With PBEsol, we obtain for HfO6PbSrTi (Pmmm) a mean separation ⟨d⟩ between lead and its 12 closest neighbors of 2.846 Å. Calculations on Th3Co3SnPb2 (Amm2) with r²SCAN yield a mean separation ⟨d⟩ between lead and its 12 closest neighbors of 3.161 Å.